Computed values

When CO2 adsorbed on Ir(111) already carrying 3.9 CO adsorbates per square nanometre (simulation cell of 1.03 nm² in the surface plane) is calculated with rev-vdW-DF2, the adsorbate O–C bond length is 1.17 Å.